Computed values

We ran r²SCAN+rVV10 on one NH3 molecule in amorphous SiOₓ with x = 1.5 (modelled as Si44O66) (at one cell's bottleneck, in a ring of 10 Si and 4 O atoms, centred 1.7 Å from the nearest atom of the undisturbed glass, closest contact H to O 1.98 Å, at the transition state) (remark: the glass is a bond-switching model; for the intact gas, which may also react with the glass; a lower path may be missing) and found that its maximum guest harmonic frequency in the frozen-host approximation is 3500 cm^-1, its harmonic wavenumber ν̃ of the 2nd highest guest mode in a rigid glass matrix is 3440 cm^-1, its 3rd highest harmonic vibrational wavenumber of the guest in the rigid glass is 3350 cm^-1, its 4th highest harmonic eigenfrequency of the guest with the glass immobilised is 1630 cm^-1, its 5th highest harmonic eigenfrequency of the guest with the glass immobilised is 1600 cm^-1 and its 6th highest harmonic eigenfrequency of the guest with the glass immobilised is 1310 cm^-1.

We ran r²SCAN+rVV10 on one triplet O2 molecule in hydrogenated silicon-rich silicon nitride (SRN, a-SiN:H, H atomic fraction 13%) represented by Si52N56H16 (at one cell's lowest site, centred 2.16 Å from the nearest atom of the undisturbed glass, closest contact O to H 2.08 Å, at rest) (remark: the glass is a bond-switching model; the search can miss sites where the gas takes an electron or reacts) and found that its maximum guest harmonic frequency in the frozen-host approximation is 1540 cm^-1, its harmonic wavenumber ν̃ of the 2nd highest guest mode in a rigid glass matrix is 180 cm^-1, its 3rd highest harmonic vibrational wavenumber of the guest in the rigid glass is 150 cm^-1, its 4th highest harmonic eigenfrequency of the guest with the glass immobilised is 140 cm^-1, its 5th highest harmonic eigenfrequency of the guest with the glass immobilised is 120 cm^-1 and its 6th highest harmonic eigenfrequency of the guest with the glass immobilised is 80 cm^-1.